DFT results

crystal	space group	case	theory	remark	result
TaWMoSe6	Cm, monoclinic	neutral molybdenum-on-selenium antisite defect (site 3 of 6), 27-atom supercell, referenced to the pure elements	DFT-LDA	doubtful: it includes the strain energy of another functional's geometry	formation enthalpy 4.4 eV
Ta2W3Mo2	-	(10-11)-oriented film, thickness ≈ 11 Å, indices referred to the ordered cell, Ti substituted for the outermost Ta	HSE06 hybrid DFT	-	average DOS within approximately ±0.2 eV of the Fermi level 0.548 states/eV per atom
SrCaNI	R-3m, rhombohedral	(11-20) slab, 3.9 Å thick layer	HSE06 hybrid DFT	-	theoretical band gap 2.0 eV
TaS2	-	bismuth atom occupying a sulfur lattice site in a sheet, substitution level 1/24	HSE06 hybrid DFT	doubtful: the cells may differ in a second way, such as a distortion that only some of them made, so their differences needn't come from the stated change	energy of substitution 1.7 eV
Hf4SiP	P4/mcc	(101) surface, 8.1 Å film	HSE06 hybrid DFT	-	WF 3.3 eV
MgPd2	Pnma, orthorhombic	(001) slab, 12.2 Å thick layer	HISS	doubtful: it includes the strain energy of another functional's geometry	surface energy 1.4 J m⁻²
Zr2Sn	P4/nmm, tetragonal	(100) slab, 10.2 Å thick layer	WC	-	WF 3.3 eV
MgNbRuAl	F-43m	-	HISS	doubtful	direction-averaged hole mass m_h (harmonic mean) 0.496 m0
Y5PtTe4	I4/mmm, tetragonal	(110) slab, 6.0 Å thick layer	GGA-PBEsol	-	WF 3.4 eV
Rb2CdZn2O4	C2/m, monoclinic	-	GAM	-	theoretical smallest direct gap 1.362 eV
Sb2STe2	R-3m, rhombohedral	-	r2SCAN+rVV10	-	theoretical band gap 0.2 eV
GaGe2Sb	I-42d, tetragonal	-	r2SCAN meta-GGA	-	length of lattice vector a 5.917 Å; c 11.89 Å; crystallographic density D_x 5.371 g/cm³; average nearest-neighbor distance 2.520 Å; average bond length from Ga to its 4 closest atoms 2.470 Å
MoRuNi	P21/m, monoclinic	(010) slab, 6.3 Å thick layer	GGA-PBEsol	-	WF 4.9 eV
TaNbO5	Cc, monoclinic	rhenium atom occupying a tantalum lattice site, substitution level 1/4	r2SCAN meta-GGA	-	net spin magnetization integrated over the cell 2 Bohr magnetons
TeO3	R-3c, rhombohedral	yttrium atom occupying a tellurium lattice site, substitution level 1/8	GGA-PBEsol	-	energy of substitution -1.1 eV
Cu3SnSb	P21/m, monoclinic	-	GGA-PBEsol	-	V/N 17 Å^3/atom